## monoclinic Hf₄NbVC₆ in C2/m
DFT (PBEsol) results
electronic density of states near the Fermi level (within about 0.4 eV): 0.301 states/eV per atom
VRH shear modulus G: 199.4 GPa
modulus of elasticity (Hill average): 479.5 GPa
Poisson's ratio νH in the Hill approximation: 0.202
vL (polycrystal): 6.889 km s⁻¹
transverse wave speed cT in a polycrystalline solid: 4.208 km s⁻¹

## ZrNb2ReS8 in P3m1, -1.6% biaxial strain in the (0001) plane
rVV10 results
remark: doubtful: the cells may be in different spin or electronic states, so their differences needn't come from the stated change
electronic density of states near the Fermi level (within about 0.4 eV): 0.621 states/eV per atom
spin polarization P close to the Fermi level: 2.56 %
highest spin magnetic moment among all atomic sites: 0.207 μ_B

## orthorhombic HfSc₂Mn₃Ge₃ in Amm2
DFT (PBEsol) results
electronic density of states near the Fermi level (within about 0.4 eV): 0.662 states/eV per atom
spin polarization P close to the Fermi level: -22.09 %
VRH shear modulus G: 82.42 GPa
modulus of elasticity (Hill average): 204.5 GPa
maximum zone-centre vibrational frequency of the computational cell: 309.0 cm-1
highest spin magnetic moment among all atomic sites: 2.258 μ_B

## Sn2STe3 in P-3m1, on the lattice of Mo2STe3
DFT-LDA results
electronic density of states near the Fermi level (within about 0.4 eV): 0.604 states/eV per atom

## orthorhombic Sc₂CoIn in Cmmm
optB88-vdW results
electronic density of states near the Fermi level (within about 0.4 eV): 0.631 states/eV per atom
spin polarization P close to the Fermi level: 1.33 %
highest spin magnetic moment among all atomic sites: 0.603 μ_B

## cubic NiS in Fm3̄m
DFT-LDA results
electronic density of states near the Fermi level (within about 0.4 eV): 0.659 states/eV per atom
maximum zone-centre vibrational frequency of the computational cell: 314.6 cm-1

## monoclinic Co₄CdInGe₄ in C2/m
r2SCAN meta-GGA results
electronic density of states near the Fermi level (within about 0.4 eV): 0.683 states/eV per atom
maximum zone-centre vibrational frequency of the computational cell: 319.9 cm-1

## paramontroseite VO2 in Pnma, +2.4% biaxial strain in the (010) plane
r2SCAN+rVV10 results
electronic density of states near the Fermi level (within about 0.4 eV): 0.407 states/eV per atom
spin polarization P close to the Fermi level: 99.93 %
highest spin magnetic moment among all atomic sites: 0.924 μ_B
E(ε) − E(0): 6.629 meV atom⁻¹
average in-plane normal stress (+ tensile, − compressive): 4.179 GPa

## tetragonal MgLa₂TlN in P4/mmm
r2SCAN meta-GGA results
electronic density of states near the Fermi level (within about 0.4 eV): 0.365 states/eV per atom

## Au2Ca2BiSb in P-4m2
r2SCAN-L results
electronic density of states near the Fermi level (within about 0.4 eV): 0.107 states/eV per atom
mixing energy relative to AuCaBi and AuCaSb in the F4̄3m structure: 3.066 meV atom⁻¹

## orthorhombic HfRh₂Zn in Immm
vdW-DF-C09 results
electronic density of states near the Fermi level (within about 0.4 eV): 0.288 states/eV per atom

## Pd2CuAgSn8 in I4/mmm
HSE06 hybrid DFT results
electronic density of states near the Fermi level (within about 0.4 eV): 0.353 states/eV per atom
maximum zone-centre vibrational frequency of the computational cell: 154.2 cm-1
mixing energy relative to PdAgSn₄ and PdCuSn₄ in the P4/mmm structure: 0.509 meV atom⁻¹

## trigonal Ta₃NbTi₂C₆ in P3m1
DFT (PBEsol) results
electronic density of states near the Fermi level (within about 0.4 eV): 0.310 states/eV per atom
VRH shear modulus G: 227.6 GPa
modulus of elasticity (Hill average): 549.0 GPa
elastic modulus C11: 610.4 GPa
elastic modulus C12: 146.4 GPa
elastic modulus C13: 181.7 GPa

## orthorhombic Co₂RuSi₂ in Fmmm
r2SCAN meta-GGA results
electronic density of states near the Fermi level (within about 0.4 eV): 1.093 states/eV per atom
maximum zone-centre vibrational frequency of the computational cell: 544.4 cm-1

## triclinic ordered GeS₀.₅Se₁.₅ in P1̄
r2SCAN+rVV10 results
electronic density of states near the Fermi level (within about 0.4 eV): 0.291 states/eV per atom

## trigonal HfMo₃S₆Te₂ in P3m1
BEEF-vdW results
electronic density of states near the Fermi level (within about 0.4 eV): 0.215 states/eV per atom

## orthorhombic IrGa₂ in Immm
DFT (PBEsol) results
electronic density of states near the Fermi level (within about 0.4 eV): 0.412 states/eV per atom
maximum zone-centre vibrational frequency of the computational cell: 215.8 cm-1

## LaCuO3 in R-3c
HSEsol results
electronic density of states near the Fermi level (within about 0.4 eV): 0.176 states/eV per atom

## monoclinic Sc₆NiRu₂Ir₃ in C2/m, uniaxial strain ε = +1% along [010]
HSE06 hybrid DFT results
electronic density of states near the Fermi level (within about 0.4 eV): 0.275 states/eV per atom
E(ε) − E(0): 1.216 meV atom⁻¹
uniaxial normal stress (compression negative): 2.349 GPa

## BaPd2Zn2 in Fmmm
SOGGA11 results
electronic density of states near the Fermi level (within about 0.4 eV): 0.393 states/eV per atom

## tetragonal PdPtAl₄ in P4/mmm
WC results
remark: doubtful
electronic density of states near the Fermi level (within about 0.4 eV): 0.341 states/eV per atom

## tetragonal Cu₃BiSe₄ in I4̄2m
r2SCAN meta-GGA results
electronic density of states near the Fermi level (within about 0.4 eV): 0.572 states/eV per atom

## orthorhombic ordered YAs₀.₂₅Sb₀.₇₅ in Cmmm
HSE06 hybrid DFT results
electronic density of states near the Fermi level (within about 0.4 eV): 0.096 states/eV per atom

## Ca2Cu2AsBi in Amm2
DFT (PBEsol) results
electronic density of states near the Fermi level (within about 0.4 eV): 0.237 states/eV per atom
maximum zone-centre vibrational frequency of the computational cell: 229.8 cm-1

## trigonal TiSn₃S₆Te₂ in P3m1, uniaxial strain ε = -1.5% along [112̄0]
r2SCAN+D3(BJ) results
electronic density of states near the Fermi level (within about 0.4 eV): 0.257 states/eV per atom
E(ε) − E(0): 1.758 meV atom⁻¹
uniaxial normal stress (compression negative): -1.602 GPa

## orthorhombic HfScCo in Ima2
r2SCAN+SOC results
electronic density of states near the Fermi level (within about 0.4 eV): 1.012 states/eV per atom

## AlB2-type ZrB₂ in P6/mmm
rMS-RPBEl results
electronic density of states near the Fermi level (within about 0.4 eV): 0.102 states/eV per atom

## tetragonal YHfIr₂ in P4/mmm
DFT-LDA results
electronic density of states near the Fermi level (within about 0.4 eV): 0.666 states/eV per atom

## cubic Ti₆Nb₂CN in Fm3̄m
DFT-LDA results
electronic density of states near the Fermi level (within about 0.4 eV): 0.830 states/eV per atom

## cubic Ru₄ZrGe₃ in Im3̄m
HSEsol results
electronic density of states near the Fermi level (within about 0.4 eV): 0.155 states/eV per atom
VRH shear modulus G: 109.3 GPa
modulus of elasticity (Hill average): 287.3 GPa
maximum zone-centre vibrational frequency of the computational cell: 302.5 cm-1
mixing energy relative to RuGe and RuZr in the Pm3̄m structure: -60.63 meV atom⁻¹
Poisson's ratio νH in the Hill approximation: 0.315

## ZrSnTaSe4Te2 in Cm
r2SCAN meta-GGA results
electronic density of states near the Fermi level (within about 0.4 eV): 0.281 states/eV per atom
VRH shear modulus G: 10.83 GPa
modulus of elasticity (Hill average): 27.12 GPa
maximum zone-centre vibrational frequency of the computational cell: 240.6 cm-1
Poisson's ratio νH in the Hill approximation: 0.252
vL (polycrystal): 2.321 km s⁻¹

## Nb8AsP7 in Cmm2, at 3 GPa
N12 results
electronic density of states near the Fermi level (within about 0.4 eV): 0.228 states/eV per atom